Computed values

When the neutral C interstitial (C_i) in MoN (molybdenum mononitride) in P63/mmc, hexagonal (32-atom host supercell) is calculated with LAK, the density of states N(E) averaged over approximately E_F ± 0.4 eV is 0.377 states/eV per atom.